Task: estimate the r²SCAN+rVV10 result for a single Co adatom on Cu(110) under 1.5% of biaxial tension (remark: the adatom is metastable, as it's lower once it enters or rearranges the surface).
Answer: shortest distance to an Cu atom at the most stable adsorption site 2.32 angstrom, elevation above the unadsorbed surface's outermost atom at the energetically lowest site 1.10 angstrom, atoms-in-molecules (AIM) charge at the lowest-energy site 0.16 e and unsigned Hirshfeld spin moment of the adatom in its ground-state adsorption site 2.05 μ_B